| Crystal | Space group | Case | Theory | Remark | Result |
|---|---|---|---|---|---|
| Al$_5$Mo | R$\bar{3}$c, #167 | carbon-vacancy pair (C$_\text{i}$–V$_\text{Al}$), vacancy on the 18e Al site, in a hole beside the vacant site | RPBE | not checked against measurements | formation energy relative to the most stable C site in the extreme Al-rich limit, where a native defect has zero formation energy 1.14 eV; formation energy relative to the most stable C site in the extreme Mo-rich limit, where a native defect has zero formation energy 0.46 eV; formation energy above that of the most favorable C site, for chemical potentials at the middle of their allowed range 0.71 eV |
| wurtzite AlN | P63mc | C on N's site next to Ge on Al's site, charge +1, spin 1/2, about Cs symmetry, nucleus: N with 4 Al at 1.88 to 1.93 Å, 3.09 Å from the atom with the most spin | PBEsol on HSE06 geometries | - | ¹⁴N Fermi contact hyperfine constant 4.26 MHz; ¹⁴N anisotropic hyperfine constant b (A∥ = a + 2b) 3.55 MHz; ¹⁴N nuclear quadrupole coupling constant 0.51 MHz; net spin within the atom's Voronoi cell 0.068 electrons |
| the reaction hfac* + H2O2* → Hhfac* + OOH* on Cu(111) | - | Hhfac: hexafluoroacetylacetone (enol), hfac: hexafluoroacetylacetonate | harmonic transition-state theory on RPBE//rev-vdW-DF2 | a lower minimum lies just before the saddle | log10 of the site-normalized forward rate constant in s⁻¹ at unit coverages, 200 °C 10.9; log10 of the site-normalized forward rate constant in s⁻¹ at unit coverages, 300 °C 10.8; log10 of the site-normalized forward rate constant in s⁻¹ at unit coverages, 400 °C 10.7 |
| 2H-phase MoS$_2$ (P63/mmc) with 2.08% N-for-S substitution (dopant concentration 7.7×10²⁰ cm⁻³) | - | neutral dopants periodically arranged in the layered bulk, cell fixed to the undoped r2SCAN+rVV10 one, spin-orbit interaction omitted | r²SCAN on r²SCAN+rVV10 geometries | not checked against measurements | ΔE on doping of the lowest split VBM level -0.606 eV; spectral weight of the lowest VBM-derived level 16 %; ΔE on doping of the 2nd-lowest split VBM level 0.162 eV; Bloch spectral weight of the second level of the split VBM in order of increasing energy 80 % |
| initially bare Si(111), with adatoms and rest atoms (2×2), then modified (added H: 15.6 per nm²) | - | recoil ejection of SiH3 from the surface, whole SiH$_3$ group kicked along the outward surface normal, 1 Si–Si bond to the surface, group's Si atom 0.73 Å below the topmost atom, 1.54 nm² cell, 0 K | r²SCAN+rVV10 on r²SCAN geometries | the same calculation in r2SCAN missed its lab check on differences between elements' cohesive energies | energy cost of removing a neutral SiH$_3$ group with both fragment and surface held rigid 3.14 eV |
| α-cristobalite SiO$_2$(101) with 4.9 × 10¹⁴ Cl atoms/cm² | - | one impact of a neutral 25 eV Ar atom, normal impact, in-plane distance from the aim point 1.52 Å for Cl (height 1.5 Å) and 1.48 Å for Si (depth 0.5 Å), sample at 0 K, depths referenced to the topmost host atom, negative outward | r²SCAN molecular dynamics | one trajectory, not a mean | projectile kinetic energy E$_k$ at time 1.2 fs 25.01 eV; projectile kinetic energy E$_k$ at time 7.1 fs 24.91 eV; projectile kinetic energy E$_k$ at time 13 fs 24.19 eV; projectile kinetic energy E$_k$ at time 19 fs 21.24 eV; projectile kinetic energy E$_k$ at time 25.3 fs 16.11 eV; projectile kinetic energy E$_k$ at time 26.7 fs 15.32 eV |
| InSb:Mg (F-43m, N_Mg = 4.5×10²⁰ cm⁻³, 3.12% of In sites) | - | ordered neutral dopants, r2SCAN+rVV10 lattice parameters of the pristine host, spin-orbit coupling neglected | HSE06 on r²SCAN geometries | this method missed its lab check | theoretical shift in bandgap energy from the undoped to the doped crystal (host-like band edges) 0.047 eV |
| added chlorine atom in amorphous Ta$_{50}$C$_{25}$N$_{25}$ | - | in one cell, at the highest saddle of the easiest endless path, with nearby atoms Ta 2.29, Ta 2.32, C 2.40, Ta 2.41, C 2.54, C 2.59, N 2.59, C 2.62 Å away | DFT-r2SCAN | a learned potential made the glass; no mode is imaginary here, as the unstable one also moves the host | vibrational frequency ν$_{min}$ of Cl (lowest of 3 modes, fixed host) 58 cm-1; Cl vibrational frequency (host atoms fixed, middle of three modes) 386 cm-1; ω$_{max}$ of the three Cl vibrational modes in the frozen-host approximation 487 cm-1 |
| amorphous In-Zn-O with In:Zn = 5:1 | - | O atom (bonded to 4 In at 2.15 to 2.48 Å), defect-free, melt-quenched sample 5 | DFT-r2SCAN | such values missed their lab check; a learned potential made the glass; the sign means little, as η is near 1 | ¹⁷O C_Q 1.69 MHz; EFG asymmetry parameter η 0.94 |
| gas-phase protolysis Pt(MeCp)(CH3)F2 + HF → Pt(MeCp)F3 + CH4 | - | - | transition-state theory with Eckart tunneling on ωB97M-V//ωB97X-D3(BJ) | this method missed its lab check on rates | log10 of the fraction of collisions leading to reaction at 100 °C (high-pressure limit) -27.2; log10 of the fraction of collisions leading to reaction at 200 °C (high-pressure limit) -22.4; log10 of the fraction of collisions leading to reaction at 300 °C (high-pressure limit) -19.1; log10 of the fraction of collisions leading to reaction at 400 °C (high-pressure limit) -16.9 |
| reaction CoCp2(g) + 3 Al(C2H5)3(g) → CoAl(s) + 2 AlCp(g) + 6 C2H4(g) + 3 C2H6(g) + 3/2 H2(g) | - | - | optB88-vdW//rev-vdW-DF2 | this method missed its lab check, putting depositions too far uphill | electronic energy of reaction 3.04 eV; reaction Gibbs energy at 200 °C with all gaseous species at partial pressures of 1 bar -2.64 eV; reaction Gibbs energy at 300 °C with all gaseous species at partial pressures of 1 bar -3.70 eV; reaction Gibbs energy at 400 °C with all gaseous species at partial pressures of 1 bar -4.74 eV |
| amorphous In-Zn-O with In:Zn = 1:2 | - | In atom (bonded to 4 O and 1 H; to 5 O without the defect; 1.95 Å from the defect) at an O vacancy holding one H (charge +1; as H on metal; the missing O was bonded to 2 In and 2 Zn; nearest metals Zn at 1.9 Å, In at 2.1 Å, In at 2.2 Å, Zn at 2.7 Å and Zn at 3.4 Å) | DFT-r2SCAN | such values missed their lab check, which had only other elements; a learned potential made the glass; includes a lasting rearrangement of the glass | C_Q (e²qQ/h) of ¹¹⁵In 253 MHz; EFG asymmetry parameter η 0.46 |
| β-Si$_3$N$_4$ | - | silicon-site palladium (Pd$_\text{Si}$), charge 0, spin 1, about C1 symmetry, nucleus: Pd with 4 N at 1.88 to 2.05 Å, part of the defect and with the most spin | DD-PBE0 on HSE06 geometries | the ground state is unsure | net spin within the atom's Voronoi cell 0.829 electrons |
| amorphous In-Zn oxide (In:Zn = 1:1) | - | In atom (bonded to 5 O; 2.69 Å from the defect) at interstitial H (charge +1; as a hydroxyl; nearest metals In at 2.6 Å, In at 2.7 Å, In at 2.8 Å, Zn at 3.0 Å and In at 3.1 Å) | DFT-r2SCAN | not checked against measurements; a learned potential made the glass; without the cell's charged background, about 0.2 eV higher per unit of positive charge; with the core hole its sign may differ | ΔE$_B$(In 1s, initial state) with respect to the pristine-film In average -0.07 eV; In 1s binding energy shift without final-state effects, relative to the same atom in the absence of the defect 0.17 eV |
| the aqueous cleavage of the Ti-O bond of TiF3-OTi(OH)3 (a cluster model of TiO2) by HF with H3O⁺ | - | 3 further explicit waters, etchant at 1 mol/L, its parts already together, a path on which the metal first binds the new group | PBE0-D3(BJ)/SMD//B3LYP-D4 | this method missed its lab check; the metal has fewer neighbors than in many solids, so may react far more easily than its film; the metal may hold too few waters; ωB97M-V's barriers on metals are below measured ones; forms with a further bridge, which can be much lower, were left out | ΔG‡ at 25 °C (maximum rise in G from the reactants or any prior minimum) 49.3 kJ/mol; base-10 logarithm of the per-bond Eyring rate in s⁻¹ at 25 °C and a pre-associated etchant concentration of 1 mol L⁻¹ 4.2 |
| amorphous InGaZnO$_4$ with 6.9 OH/nm² | - | band of the Si-O stretch of O bonded to Ga and Si (mixed with the Ga-O stretch of O bonded to Ga and Si; one mode per cell) at the reacting site after the step O-H* + SiMe3(NMe2) → O-SiMe3* + HNMe2, cell area 1.2 nm² | DFT-PBEsol | such values missed their lab check in r2SCAN+rVV10; one small patch, and a learned potential made the glass; the product may have lower forms | harmonic wavenumber 979 cm-1 |